DFT results

- Ga5AlN4As2 in Cm, P-on-N substitution (PN) (site 2 of 4), sublattice concentration 1/12: r²SCANh+SOC theoretical energy gap between occupied and unoccupied states 0.000 eV
- B5PAs3Sb in R3m: DFT-PBEsol formation energy per atom 0.0 eV atom⁻¹
- FePd6Zn5 in C2/m: DFT-PBEsol average volume per atom 14 Å3/atom
- Cs4Mg2Cd2SbAs3 in Fmm2: DFT (LDA) average volume per atom 30 Å3/atom
- GaAl3Sb4 in I-42m, neutral Sb-on-Ga antisite defect (SbGa), calculated in a cell of 32 atoms: DFT-HSE06 theoretical largest spacing between adjacent energy levels near the Fermi level 0.206 eV, theoretical energy gap between occupied and unoccupied states 0.000 eV
- SrCa2NSb in P4/mmm: DFT-PBEsol average volume per atom 24 Å3/atom
- MnFeB8 in P2/m: DFT (LDA) (remark: doubtful: it includes the strain energy of another functional's geometry) formation energy per atom -0.3 eV atom⁻¹
- RuIr4 in I4/m: PBEsol+DMFT theoretical energy gap 0.0 eV